First-principles data

When a neutral Ir-on-Fe antisite in Fe<sub>2</sub>Ir<sub>9</sub>Rh in P4/mmm, tetragonal (pure-element reservoirs, 48-atom supercell) is calculated with r2SCAN+rVV10 (remark: doubtful: it includes the strain energy of another functional's geometry), the formation energy is 0.15 eV.
We ran LDA on a neutral S monovacancy in CdHgS<sub>2</sub> in I-42d, tetragonal (pure-element reservoirs, 32-atom supercell) (remark: doubtful: it includes the strain energy of another functional's geometry) and found that its formation energy is 2.36 eV.